When the Fe interstitial (Fe_i) in β-MoSi2 is calculated with DD-RSH-CAM, the nearest-neighbor Fe-Si distance (charge state 0) is 2.07 angstrom and the nearest-neighbor Fe-Si distance (charge state -1) is 2.04 angstrom.